Simulation summary

We ran r²SCAN on interstitial Cl diffusion in N1 Nb1 [#187] (in its equilibrium configuration Cl kicks out a host N and occupies its site, at the rate-limiting transition state for 3D diffusion, Cl coordinated by 1 N and 1 Nb, host N displaced off-lattice) and found that its lower vibrational energy ħω of Cl perpendicular to the migration path (host atoms fixed) is 51 meV and its ħω of Cl (stiffer of two modes perpendicular to the path, fixed host) is 72 meV.
We ran DD-PBE0 on HSE06 geometries on the complex formed by a Si-on-Hf substitution and a W-on-Hf substitution in ordered Hf₀.₅Zr₀.₅O₂ [#7] (polar orthorhombic phase, Hf and Zr in alternate (001) planes, charge -1, spin 3/2, about C1 symmetry, nucleus: W with 6 O at 2.06 to 2.18 Å, part of the defect and with the most spin) and found that its spin density integrated over the atom's Voronoi cell is 2.173 electrons.
We ran PBEsol (partly with r²SCAN force constants) + T-matrix and Boltzmann transport on a P-on-Zn substitution in sphalerite ZnTe (charge state +1, free-carrier scattering neglected, defect concentration 1 × 10²⁰ cm⁻³, T = 300 K, RTA) (remark: the same calculation in r2SCAN missed its lab check on dopants that give free carriers; the defect's scattering is probably a little low; from a small supercell, whose images affect the defect strongly) and found that its vibrational frequency below which modes carry 50% of the phonon heat flux is 1.2 THz and its phonon mean free path at 50% cumulative thermal conductivity is 63 nm.
We ran HSE06 ΔSCF on r²SCAN+rVV10 geometries on a C atom (in C2H5; bonded to 3 H and C) of reacted AlEt3 (split into C4H10Al (on Cu and O) and C2H5O (with O from the slab, with no bond to the surface)) on bare Cu2O(111) (coverage 0.81 per nm²) (remark: its lab check passed, but had no case like this; another termination may be more stable; the surface is metastable, as it has a lower form; other products may be lower) and found that its BE(C 1s) relative to E_vac of the surface prior to adsorption (single-line experimental calibration) is 290.03 eV.